{"compound": "amorphous indium gallium zinc oxide with an atomic ratio of In:Ga:Zn = 1:1:2", "system": "Zn atom (bonded to 4 O; 3.79 Å from the defect) at an O vacancy holding one H (charge -1; as H on metal; the missing O was bonded to 1 In, 1 Ga and 1 Zn; nearest metals Ga at 1.7 Å, In at 2.2 Å, Zn at 2.4 Å, Zn at 3.1 Å and Zn at 3.2 Å)", "method": "DFT-r2SCAN", "remark": "such values missed their lab check; a learned potential made the glass; it may ionize in a larger cell; metals trap two of the electrons, and in HSE06 such forms are almost never as stable as charge +1", "⁶⁷Zn NMR quadrupolar coupling parameter C_Q [MHz]": -9.6, "ηQ": 0.55}
{"compound": "NH₂/NH-terminated β-Si₃N₄(0001) (6.0 NH₂/nm², 6.0 NH/nm²)", "system": "etch step (*N)SnF3 + HF(g) + H2O(g) → *NH + H2O(g) + SnF4(g) (HF breaking the last Sn-N back bond, with H2O as the proton's relay; once the site has reacted with 2 HF; Sn in place of the reacting Si atom; the site also has a dative bond to *NH; the site also has a dative bond to *NH2), periodic slab with a lateral area of 1.50 nm²", "method": "rev-vdW-DF2//r2SCAN+rVV10", "remark": "r2SCAN+rVV10 missed its lab check on barriers; a higher saddle may lie on the way; a proton is already shared or passed in the adsorbed state; the saddle covers only part of the step", "activation barrier relative to the adsorbed reactants [eV]": 1.54}
{"compound": "thermal ALD of Co on Co(0001) from CoCp(CO)2, then O2, then CH3OH", "system": "doses: 10 Pa for 2 s then 100 Pa for 10 s then 100 Pa for 10 s, with 5 s purges", "method": "a mean-field microkinetic model on RPBE//rev-vdW-DF2 (worse than guessing on published processes)", "remark": "this model missed its lab check; the model has no sink for the precursor's carbon, so any that stays limits growth; saturation is unsure, as dense layers rebuild the surface", "low-temperature edge of the ALD window for temperatures scanned from 50 to 400 °C [°C]": 350}
{"compound": "the aqueous cleavage of the Si-O bond of Si((CH2)3NH2)(OH)2-OSiH3 (a cluster model of a low-k film or a silane's monolayer) by H3PO4", "system": "3 further explicit waters, etchant at 1 mol/L, associative path", "method": "r2SCAN-D4/SMD//B3LYP-D4", "remark": "this method missed its lab check", "relative Gibbs energy of the pre-reactive complex (25 °C, separated reactants as zero) [kJ mol⁻¹]": -30.0, "free energy of the adduct intermediate relative to the isolated reactants at 25 °C [kJ mol⁻¹]": 10.5, "Gibbs free energy ΔG at 25 °C of the second transition state, in which the Si–O bond breaks and H is transferred, referenced to infinitely separated reactants [kJ mol⁻¹]": 24.1, "relative Gibbs energy of the post-reaction complex (25 °C, separated reactants as zero) [kJ mol⁻¹]": -30.1}
{"compound": "all-amorphous Al₂O₃-on-InGaZn₄O₇ stack", "system": "O atom (bonded to 1 H at 0.98 Å and 2 Al at 1.82 to 1.91 Å; bonded to the added H; 1.8 Å into the amorphous Al2O3 from the interface) at an O vacancy with added 2 H (charge +4; 1.6 Å into the amorphous Al2O3 from the interface) in a stack", "method": "r2SCAN ΔSCF on HSE06 geometries", "remark": "atoms' shifts narrowly missed their lab check; one small model of the interface; includes a wider rearrangement of the stack; atoms move off their sites; the passivant doesn't stay bonded at the defect", "O 1s binding energy shift relative to the average inside the defect-free amorphous Al₂O₃ [eV]": 3.16}
{"compound": "gaseous Ru(HCOO)(MeCp)", "method": "ωB97X-D3(BJ)", "molecular dipole moment [D]": 1.98}
{"compound": "single Si adatom on α-quartz SiO2(0001) with 9.7 geminal silanols per nm²", "method": "transition-state theory on r2SCAN+rVV10", "remark": "this method missed its lab check on barriers; the adatom is only metastable, as it can react with the surface", "per-path rate constant for hopping in the lowest-barrier direction at 25 °C [s⁻¹]": 2100, "per-path rate constant for hopping in the lowest-barrier direction at 100 °C [s⁻¹]": 220000, "per-path rate constant for hopping in the lowest-barrier direction at 250 °C [s⁻¹]": 4.3e+07, "per-path rate constant for hopping in the lowest-barrier direction at 400 °C [s⁻¹]": 8.1e+08}
{"compound": "Pt segregant at the Ti-terminated Ru(0001)/TiN(111) coincidence interface", "system": "area per solute 1.01 nm², supercell with 16:13 surface cells, rotation angle 13.9°, in-plane strains in TiN of 0.3% and 0.3%", "method": "DFT-r2SCAN", "remark": "not checked against measurements; an idealized interface, with no sites tried inside the TiN; the conductor would break within itself first", "ΔE_seg (free surface) for a solute moving from a bulk Ru substitutional site onto the TiN fracture surface, negative if bound [eV]": -1.14}
{"compound": "glassy Ga₂O₃", "system": "Ga atom (bonded to 4 O at 1.80 to 1.85 Å), defect-free quenched configuration #5", "method": "LAK on r2SCAN geometries", "remark": "such values missed their lab check; a learned potential made the glass; the sign means little, as η is near 1", "nuclear quadrupole coupling constant C_Q of ⁷¹Ga [MHz]": 13.2}
{"compound": "4H-CSi", "system": "Cd_Si defect, polytype: 4H, charge: 0, electron spin: 1, site: hexagonal Si, symmetry: ~Cs", "method": "r2SCAN on HSE06 geometries", "summed spin population Σρ(C) [electrons]": 1.77, "summed spin population Σρ(Cd) [electrons]": 0.15, "summed spin population Σρ(Si) [electrons]": 0.08}
{"compound": "second intermediate in the aqueous cleavage of the Si-O bond of Si-OH at a corner of the cube Si8O12, whose other corners bear H (a cluster model of SiO2) by HF", "system": "3 further explicit waters, etchant at 1 mol/L, associative path; at this point: adduct", "method": "ωB97M-V/SMD//B3LYP-D4", "Wiberg index of the scissile Si–O bond to the leaving group": 0.37, "intrinsic atomic orbital partial charge on the central silicon atom [e]": 1.95, "IAO charge on the leaving O [e]": -0.71, "Si–F Wiberg index for the newly created bond": 0.61}
{"compound": "IrSi", "space_group": "Pnma", "system": "interstitial P, most stable site, P taken from PH3 with release of H2", "method": "r2SCAN+rVV10 on rescaled r2SCAN geometries", "remark": "not checked against measurements; the lowest interstitial has a host atom off its site, which may take a high barrier to reach; in the undisturbed crystal it would dissolve less, bind to vacancies more strongly and perhaps move faster", "E_sol (no ZPE) [eV]": 1.84, "solution energy including r2SCAN zero-point energy [eV]": 1.67}